r²SCAN+rVV10 predicts that an I atom (bonded to 3 W of the surface; one of 4 alike) of reacted SiI4 (split into Si (on W) and 4 × I (on W)) on pristine W(110) (coverage 0.88 per nm²) (remark: other products may be lower) has a shortest bond length I-W (to the surface) of 2.81 Å, a longest bond length I-W (to the surface) of 2.95 Å and a height above the adsorbate-free surface's top heavy atom of 2.3 Å.